Formula & Case & Theory & Remark & Log10 of the equilibrium fractional coverage by the intact molecule, ignoring reactions (250 °C) \\
\hline
a-SiO$_2$ with an OH site density of 4.1 sites/nm² & Mo(CO)6 adsorbed on a full inhibitor layer of (dimethylamino)trimethylsilane (bound by SiMe3(NMe2) + H* → SiC3H9* + C2H7N; 2.8 per nm²), cell footprint 1.45 nm², gas pressure set to 10 Pa & transition-state theory on HSE06-D3(BJ)//r2SCAN+rVV10 & not checked against measurements; one patch of a glass that a learned potential made; the slab has a lower form; with estimated vibrations & -7.4 \\